First-principles data

r2SCAN on HSE06 geometries gives a pair made of Ag replacing Zn and N replacing O (AgZn–NO) in wurtzite zinc oxide (P6₃mc) (charge +2, spin 1, about Cs symmetry, nucleus: Zn with 3 O at 1.91 to 1.93 Å and 1 N at 2.05 Å, 2.05 Å from the atom with the most spin) a quadrupole coupling eQVzz/h of ⁶⁷Zn of 35.1 MHz and a net spin on the atom (in its Voronoi cell) of 0.049 electrons.